Simulation summary

formula, case, method, remark, "out-of-plane potential difference (top minus bottom, in vacuum) [mV]"
vertically stacked bilayer of SnSSe over SnSe2 (SnSSe ordered S-Sn-Se from below) at the midway point between AbC AcB and AbC BaC stacking, "sites lettered from the bottom, anions in capitals, strained to a common lattice", optB86b-vdW, not checked against measurements, 225.6